compound, space group, system, method, result
CmAs, -, "(001)-oriented slab, thickness t ≈ 12 Å", PBEsol, vacuum work function 3.84 eV
Ti5VC3N3, Pm, "neutral C vacancy (next to 5 Ti and 1 V), 24-atom cell", r2SCAN, "near-Fermi-level density of states (DOS, window half-width ≈ 0.4 eV) 0.419 states/eV per atom"